Calculated properties

PET-OMat-S (machine-learned potential) run on Y4Ag3Zn (space group P4/mmm) finished: bulk modulus = 63 GPa